When a C atom (in C4H12NSi; bonded to 2 H, N and C; one of 2 alike) of the adsorbed product of the step Si-H* + SiH2(NEt2)2 → Si-SiH2(NEt2)* + HNEt2 on 2×1-reconstructed Si(100) slab with both atoms of every dimer singly H-terminated (at a coverage of 0.85/nm²) is calculated with HSE06 ΔSCF on r²SCAN+rVV10 geometries (remark: not checked against measurements; the product may have lower forms), the core-level C 1s binding-energy shift (relative to C bonded to 2 H, N and C in gaseous SiH2(NEt2)2) is -0.69 eV.
We ran rev-vdW-DF2//r²SCAN+rVV10 on MoCl5 adsorbed on a full inhibitor layer of butyl(dimethylamino)dimethylsilane (bound by SiMe2(nBu)(NMe2) + H* → SiC6H15* + C2H7N; 2.1 per nm²), less one molecule per cell, on OH-terminated amorphous SiO2 (4.1 OH nm⁻²) (slab cell with a surface area of 1.45 nm²) (remark: not checked against measurements; one patch of a glass that a learned potential made; the slab has a lower form) and found that its molecular ΔE_ads (negative for binding) is -0.63 eV.
We ran rev-vdW-DF2 on star-C4 adsorbed on Si-terminated NiSi2(111) (star-C4: three bare carbon atoms around a fourth) (remark: this method missed its lab check; the surface itself rearranges) and found that its formation energy w.r.t. CH4(g) + H2(g) is 10.58 eV.
When an isolated neutral C–Sn atom pair (lowest state found, impact parameter b = 0, vs. Ecm) is calculated with scalar-relativistic ωB97M-V (remark: not checked against measurements), the distance of closest approach at 1000 eV is 0.4254 Å and the distance of closest approach at 3000 eV is 0.2712 Å.
When the reaction Cu* + Cl* + 2 CNCH3(g) → Cu vacancy + CuCl(CNCH3)2(g) at a top Cu atom (originally bonded to 3 Cl) on CuCl(110) (1.60 nm² cell) is calculated with rev-vdW-DF2//r²SCAN+rVV10 (remark: not checked against measurements; the whole slab distorted, so it may not be the real surface), the energy of the overall reaction per atom removed is -0.43 eV.
When interstitial O in amorphous In-Ga-Zn-O with an In:Ga:Zn atomic ratio of 10:1:1 (site geometry at q = 0: peroxide, O(1)–In 2.13, 2.20 Å, O(2)–In 2.14, 2.29, 2.47 Å) is calculated with HSE06 (relaxed in HSE06) (remark: a learned potential made the glass; not checked against measurements, and a related check on crystals missed; one site in one model), the effective correlation energy U_eff is -0.12 eV.
We ran ωB97M-V/SMD//B3LYP-D4 with 12 explicit outer waters on the reaction [Zn(H2O)6]²⁺ + CHO2⁻ ⇌ [Zn(CHO2)(H2O)5]⁺ + H2O in aqueous solution (ligand, in any protonation state: formate) (remark: this method missed its lab check; the method's mean absolute error on like measurements is 1.8 log units) and found that its log10 of the complex formation constant at 25 °C is 2.9 and its standard Gibbs free energy of reaction at 25 °C is -16.3 kJ/mol.
When a Si vacancy near the interface of SiO2 on the (0001) and (000-1) faces of 4H-SiC (C-coordinated site (CN = 4) in 4H-SiC, d = 3.8 Å from interface 2, (000-1) C face in contact with SiO2) is calculated with hybrid DFT (HSE06) (remark: one site in one model; the defect moves or rebonds away from this site), the net spin moment, q = 0 is 2 μ_B, the d_min(C–C) across the vacancy, q = 0 is 1.57 Å and the largest Hirshfeld atomic magnetic moment, on C, in charge state 0 is 0.48 μ_B.
We ran DFT (r2SCAN) on an O atom (bonded to 1 In, 1 Ga and 2 Zn; 3.45 Å from the defect) at an O vacancy holding one H (charge -1; as H on metal; the missing O was bonded to 2 In and 1 Ga; nearest metals In at 1.4 Å, In at 2.1 Å, Ga at 2.7 Å, Ga at 3.2 Å and Zn at 3.2 Å) in low-density a-InGaZnO4 (ρ = 5.53 g/cm³) (remark: such values missed their lab check; a learned potential made the glass; it may ionize in a larger cell; metals trap two of the electrons, and in HSE06 such forms are almost never as stable as charge +1) and found that its ¹⁷O quadrupolar coupling constant C_Q is 3.20 MHz and its electric-field-gradient (EFG) asymmetry η is 0.62.
We ran PBEsol on HSE06 geometries on the O vacancy in rutile O2Ti [P42/mnm] (charge 0, spin 1, about C1 symmetry, nucleus: Ti with 6 O at 2.00 to 2.03 Å, with the most spin) (remark: hardly checked against measurements for such a metal; much of the isotropic part may be the PAW potential's error; the orbital term is left out, and may be large) and found that its ⁴⁷Ti isotropic hyperfine coupling constant is 5.89 MHz.
When h-BN-like bulk Al0.67Sc0.33N (layers kept flat) with 12.5% of the cations replaced by Zn and 4.17% of the N atoms removed for charge compensation (σ = 0, single SQS configuration, Al26Sc16Zn6N46) is calculated with r²SCAN+rVV10, the cell volume normalised by the number of cation sites is 22.31 Å3 and the c/a is 1.239.
We ran r²SCAN-D4//ωB97X-D3(BJ) on the formation of IrCl(CO)2 and SiH2ClOC(CH3)(CHC(CH3)(O)) from Ir(acac)(CO)2 and SiH2Cl2 via gas-phase ligand exchange (acac: acetylacetonate) (remark: not checked against measurements) and found that its ΔHTS (298 K, singlet, step 1 of 2, vs. separated reactants) is 84.7 kJ/mol.
When an inhibitor layer of diethyl sulfide (bound by Et2S → C2H5S* + C2H5*) on clean (0001) surface of ruthenium (slab cell with a surface area of 1.57 nm²) is calculated with rev-vdW-DF2//r²SCAN+rVV10 (remark: r2SCAN+rVV10 missed its lab check on layers' densities and losses; this form may be reached only by further steps), the reaction energy per additional molecule on increasing the coverage from 0 to 0.6 nm⁻² is -2.95 eV, the reaction energy per additional molecule on increasing the coverage from 0.6 to 1.3 nm⁻² is -2.67 eV, the reaction energy per additional molecule on increasing the coverage from 1.3 to 1.9 nm⁻² is -2.60 eV, the reaction energy per additional molecule on increasing the coverage from 1.9 to 2.5 nm⁻² is -2.16 eV and the reaction energy per additional molecule on increasing the coverage from 2.5 to 3.2 nm⁻² is -1.05 eV.
We ran hybrid DFT (HSE06) on Os_W point defect in suspended monolayer 2H-WSe2 (remark: such sites, shapes and spins missed their lab check) and found that its net magnetic moment from spin at q = +2 is 0.0 μ_B, its d_min(Os–Se) in charge state +2 is 2.49 Å, its net Bader charge of Os in the +2 charge state is 0.22 e, its net magnetic moment from spin at q = +1 is 1 μ_B, its d_min(Os–Se) in charge state +1 is 2.45 Å and its net Bader charge of Os in the +1 charge state is 0.26 e.
When the gas-phase dissociative ionization e⁻ + CoCl2(tmeda) → CoCl(tmeda) + Cl⁺ + 2 e⁻ (tmeda: tetramethylethylenediamine) is calculated with r²SCAN-D4//ωB97X-D3(BJ) (remark: not checked against measurements), the Eth (thermochemical, 0 K) is 17.25 eV.
When Ga at the Zn position in O4SnZn2 [P4122] (lattice site of multiplicity 4 and Wyckoff letter a, bonded to 6 O, bond lengths averaging 2.13 Å) is calculated with HSE06 + a hydrogenic model with r²SCAN's band mass (remark: the host's gap may be too narrow; this method missed its lab check), the (+/0) donor level above the valence band is 3.30 eV and the (+/0) donor level below the conduction band is 0.03 eV.